Simulation summary

## zincblende cadmium selenide(110) slab, 6.6 Å film
MS2 results
ionization potential: 5.77 eV
observed: CdSe (phase not stated): ionisation energy = 6.62 eV (single crystal, (110) face, 1x1 surface)